Calculated properties

formula	space group	case	theory	remark	substitution energy [eV]
Mg₄GaBi	R3̄m, #166	Al atom occupying a Mg lattice site (10-fold site), sublattice concentration 1/16	PET-OMat-S (machine-learned potential)	-	0.5
Ag₃In	Cmmm, #65	Pt atom occupying an Ag lattice site (site 2 of 2), biaxial ε_∥ = +0.5% on (110), doping level 1/24	PET-OMat-S (machine-learned potential)	-	-0.5
ZrSSe	P1, #1	In atom occupying a Zr lattice site (next to 3 S and 3 Se), sublattice concentration 1/12	r2SCAN+rVV10	doubtful: it includes the strain energy of another functional's geometry	4.4
GaAlN₂	P3m1, #156	O atom occupying a N lattice site (next to 1 Al and 3 Ga), sublattice concentration 1/18	PBEsol	-	-0.4
Ti₉WGe₆	Amm2, #38	Si atom occupying a Ge lattice site (site 2 of 4), sublattice concentration 1/12	PBE	-	-0.3
Ge3C5	P-43m	Si substituting for Ge, 1 in 24	r²SCAN	-	-1.4
alpha-Si₃N₄	-	S atom occupying a N lattice site (site 4 of 4), sublattice concentration 1/16	PBE+D3(BJ)	doubtful: it includes the strain energy of another functional's geometry	4.5
cubic GaAs	-	Al atom occupying a Ga lattice site, sublattice concentration 1/16	LDA	doubtful: it includes the strain energy of another functional's geometry	-0.3
HfSeS	P3m1, #156	Ga atom occupying a Hf lattice site (site 1 of 2), sublattice concentration 1/8	r2SCAN+D3(BJ)	-	4.6
TiGeO₄	Pnc2, #30	Bi atom occupying a Ti lattice site, sublattice concentration 1/4	PBE	-	7.4
GeSi₄C₄Sn	Cm, #8	P atom occupying a Si lattice site (site 1 of 4), sublattice concentration 1/12	PBE	-	1.5
cubic BaSnO3	Pm-3m	La substituting for Ba, 1 in 8	PET-OMat-S+D3(BJ) (machine-learned potential)	-	-1.4